Crystal & Symmetry & Functional & Result & measured \\
\hline
Sr4Ni11O25 & P-1 & r²SCAN+rVV10 & density 5.11 g/cm³; energy above competing phases 52 meV/atom; cohesive energy 4.78 eV/atom & - \\
lithium monoboride & R-3m, #166 & r2SCAN & density 1.65 g/cm³; energy above competing phases 277 meV/atom; cohesive energy 3.84 eV/atom; states at Fermi level 0.16 per eV per atom & - \\
CsCuZnSe2 & Cccm, #66 & r²SCAN+rVV10 & density 5.69 g/cm³; energy above competing phases 17 meV/atom; cohesive energy 3.27 eV/atom & - \\
double perovskite Ca2LuNbO6 & - & r2SCAN & density 5.77 g/cm³; energy above competing phases -5 meV/atom; cohesive energy 6.60 eV/atom & - \\
LiScSi2O6 pyroxene & C2/c, #15 & r2SCAN & density 3.07 g/cm³; energy above competing phases -5 meV/atom; cohesive energy 6.37 eV/atom & - \\
Li5Ga2 & C2/m, #12 & r2SCAN & density 2.65 g/cm³; energy above competing phases 30 meV/atom; cohesive energy 2.18 eV/atom; states at Fermi level 0.25 per eV per atom & - \\
copper metagermanate & P21/c, #14 & r2SCAN & density 5.99 g/cm³; energy above competing phases 76 meV/atom; cohesive energy 4.58 eV/atom & CuGeO3 (Pmma): density = 5.1 g/cm³ (300 K) \\
NaSbBr6 & R-3, #148 & r²SCAN+rVV10 & density 4.22 g/cm³; energy above competing phases 36 meV/atom; cohesive energy 2.37 eV/atom & - \\
Mn2TiVO6 & P1, #1 & r²SCAN+U & density 4.70 g/cm³ & - \\
potassium trithioantimonate(III) & R3c, #161 & r2SCAN & density 2.63 g/cm³; energy above competing phases 21 meV/atom; cohesive energy 3.14 eV/atom & - \\
Na2CuMnO4 & C2/m, #12 & r²SCAN+U & density 4.65 g/cm³; energy above competing phases 5 meV/atom & - \\
LaYCrN4 & P21, #4 & r²SCAN+rVV10 & density 5.57 g/cm³; cohesive energy 5.88 eV/atom & - \\
Li2TiVO4 & P2/m, #10 & r²SCAN+U & density 4.04 g/cm³ & - \\
RbAgSe & P63/mmc, #194 & r2SCAN & density 5.08 g/cm³; energy above competing phases -30 meV/atom; cohesive energy 2.86 eV/atom & - \\
NaIn2F7 & C2 & r2SCAN & density 5.23 g/cm³; energy above competing phases 17 meV/atom; cohesive energy 4.04 eV/atom & - \\
Mn2Co & I4/mmm, #139 & PBE & density 8.26 g/cm³; energy above competing phases 34 meV/atom; cohesive energy 4.30 eV/atom; states at Fermi level 0.89 per eV per atom & - \\
HgIBr & Pna21 & r²SCAN+rVV10 & density 6.32 g/cm³; energy above competing phases 18 meV/atom; cohesive energy 1.64 eV/atom & - \\
CaZn2Al2 & I4/mmm, #139 & r2SCAN & density 3.93 g/cm³; cohesive energy 2.78 eV/atom; states at Fermi level 0.34 per eV per atom & - \\
TiCoB & Pmma, #51 & r2SCAN & density 6.35 g/cm³; energy above competing phases 5 meV/atom; cohesive energy 5.89 eV/atom; states at Fermi level 0.38 per eV per atom & - \\
Mo2Co3Si & P63/mmc, #194 & r2SCAN & density 9.22 g/cm³; cohesive energy 5.20 eV/atom; states at Fermi level 1.00 per eV per atom & - \\
KRuO3 & Pm-3m, #221 & r²SCAN+rVV10 & density 5.39 g/cm³; cohesive energy 4.65 eV/atom & - \\
PbZr(BO3)2 & R-3 & r2SCAN & density 5.57 g/cm³; energy above competing phases 6 meV/atom; cohesive energy 6.50 eV/atom & - \\
MgZn2P2 & P42/nmc, #137 & LAK & density 3.65 g/cm³; energy above competing phases 1 meV/atom & - \\
Nb2OsAl3 & P63/mmc, #194 & r2SCAN & density 8.16 g/cm³; energy above competing phases -15 meV/atom; cohesive energy 5.80 eV/atom; states at Fermi level 0.56 per eV per atom & - \\